Simulation summary

## gaseous MnO2F, name: fluorodioxomanganese
B2GP-PLYP-D3(BJ)//ωB97X-D3(BJ) results
remark: the singlet is spin-contaminated, so the true gap is probably about twice this; a ground state's spin is unsure; spin-contaminated
ΔE(triplet → singlet) excluding zero-point energy: -0.84 eV